Calculated properties

GGA-PBEsol gives Ca-Zr co-doped wurtzite GaN with 16.7% Ca and 16.7% Zr on the cation sites ((0001) film at -2% biaxial strain, one quasi-random Ga32Ca8Zr8N48 cell) (remark: the same calculation in r2SCAN+rVV10 missed its lab check) an optical permittivity perpendicular to c of 6.48 and an optical permittivity along c of 6.66.